Computed values

[r²SCAN] ZnCu2Zr (Fm-3m), (211) surface: work function Φ = 4.04 eV
[r²SCAN] Ir2CuB (P63/mmc), (10-11) surface: work function Φ = 5.26 eV
[r²SCAN] LiSc3Sb2Te2 (R-3m), (0001) surface: work function Φ = 3.37 eV
[r²SCAN] Pd2Ba3 (Pnnm), (110) surface: work function Φ = 2.31 eV
[r²SCAN] WTa2C3 (R-3m), (01-15) surface: work function Φ = 3.80 eV
[r²SCAN] Ti2ScO (P4/nmm), (001) surface: work function Φ = 1.55 eV
[r2SCAN+rVV10] YCaSi2Te6 (P2_1), (20-1) surface: work function Φ = 5.04 eV
[r²SCAN] GaFe8 (C2/m), (33-2) surface: work function Φ = 4.07 eV
[r²SCAN] PtBaAs2 (Cmcm), (131) surface: work function Φ = 3.59 eV
[r²SCAN] AlZrIr2 (P4/mmm), (111) surface: work function Φ = 4.29 eV
[r²SCAN] V2B2C (R-3m), (01-15) surface: work function Φ = 4.51 eV
[r²SCAN] Ru2PtAl4 (I4/mmm), (001) surface: work function Φ = 2.95 eV
[r2SCAN+rVV10] Bi6Pb3Ca3Te16 (R-3m), (0001) surface: work function Φ = 5.88 eV
[r²SCAN] Sc3Rh2Au2 (I4/mmm), (001) surface: work function Φ = 4.67 eV
[r2SCAN+rVV10] Bi3In5O (I4/mcm), (112) surface: work function Φ = 4.23 eV
[r²SCAN] Zn5Sr (P6/mmm), (30-31) surface: work function Φ = 3.44 eV